DFT results

(11-20)-oriented rhombohedral InSnBr3 surface (R3c, #161), thickness t = 11.9 Å / HSE06 (remark: doubtful: it includes the strain energy of another functional's geometry) / E_surf: 0.08 J/m^2